{"formula": "SnSiC2", "sg": "P3m1", "xc": "DFT-r2SCAN", "theoretical E_gap [eV]": 1.32}
{"formula": "Ti3B2Si", "sg": "P63/mmc", "xc": "PET-OMAD-S (machine-learned potential)", "isotropic shear modulus μ (Hill approximation) [GPa]": 69.53, "Hill-averaged Young's modulus [GPa]": 180.1, "C11 [GPa]": 193.3, "C12 [GPa]": 110.3, "C13 [GPa]": 119.4, "C33 [GPa]": 243.9}
{"formula": "ordered Sn0.0625Si0.25Ge0.6875", "sg": "Pm", "case": "+1% biaxial strain in the (010) plane", "xc": "DFT-PBE", "volume per atom [Å^3/atom]": 24.1}
{"formula": "rhombohedral BiFeO3", "sg": "R3c", "case": "+1% biaxial strain in the (0001) plane, other dimensions held", "xc": "DFT-PBE", "theoretical direct gap E_g,dir [eV]": 1.064}